Calculated properties

| formula | space group | theory | result |
|---|---|---|---|
| Cs2CdV2O6Cl2 | Cm | r²SCAN | m* of holes at 41° from the a-axis 0.75 m_0; hole effective mass at 41° from the c* axis 0.82 m_0 |
| WMo3Te2Se6 | P-6m2 | r²SCAN+rVV10 | mh (∥ ab) 0.64 m_0 |
| K3NbO(PO4)2 | P21/c | r²SCAN | hole effective mass along the c axis 18 m_0 |
| RbHgSe | Pmm2 | r²SCAN+rVV10 | hole effective mass along the c axis 1.6 m_0; m*h,b 1.8 m_0; a-axis hole effective mass 1.9 m_0 |
| KWO2F3 | Imma | r²SCAN | a-axis hole effective mass 1.3 m_0 |
| NiGe(BO3)2 | R-3 | r²SCAN+U | mh (∥ ab) 1.6 m_0; hole effective mass along the c axis 6.3 m_0 |
| C19H16N4O | Cc | r²SCAN+rVV10 | effective hole mass 14° away from the [101] direction 5.9 m_0; effective hole mass 17° away from the [10−1] direction 8.0 m_0; m*h,b 11 m_0 |
| Cs3Ho2ScTe6 | C2/m | r²SCAN+rVV10 | a-axis hole effective mass 0.35 m_0; m*h,b 0.36 m_0; out-of-plane hole effective mass (⊥ ab) 2.9 m_0 |
| YS2Br2 | P-1 | r²SCAN+rVV10 | m* of holes at 20° from the c-axis 16 m_0; effective hole mass 18° away from the [110] direction 29 m_0; effective hole mass 28° away from the [1−10] direction 41 m_0 |
| BaAs2Te2Se6 | P-1 | r²SCAN+rVV10 | effective hole mass 3° away from the [011] direction 0.26 m_0; effective hole mass 14° away from the [11−1] direction 0.95 m_0; effective hole mass 23° away from the [1−10] direction 2.9 m_0 |
| K2Pa2Te5 | Cmce | r²SCAN+rVV10 | m*h,b 2.4 m_0; hole effective mass along the c axis 4.0 m_0 |
| Ca2Mn(PO4)2·2H2O | P-1 | r²SCAN+U | hole effective mass at 15° from the c* axis 41 m_0 |
| RaBi2O4 | C2/m | r²SCAN+rVV10 | m*h,b 1.2 m_0; mh* (3° from a*) 2.4 m_0; m* of holes at 3° from the c-axis 5.6 m_0 |
| Rb2IF | P4/nmm | r²SCAN+rVV10 | mh (∥ ab) 2.6 m_0; hole effective mass along the c axis 14 m_0 |
| SrRuO3 | Cmcm | r²SCAN | a-axis hole effective mass 0.74 m_0; hole effective mass along the c axis 21 m_0 |
| BaLaCuTe3 | Pnma | r²SCAN+rVV10 | m*h,b 0.62 m_0; hole effective mass along the c axis 0.95 m_0; a-axis hole effective mass 1.2 m_0 |